Simulation summary

single In adatom at an A step (with a square microfacet) of Os(0001)
functional: r2SCAN+rVV10
remark: this method missed its lab check on metal adatoms
E_ads at the step foot (vs. free atom, negative = bound): -4.617 eV

a single Zr adatom at an A step (with a square microfacet) of Ru(0001)
functional: RPBE
remark: the same calculation in r2SCAN+rVV10 missed its lab check on metal adatoms
E_ads at the step foot (vs. free atom, negative = bound): -7.360 eV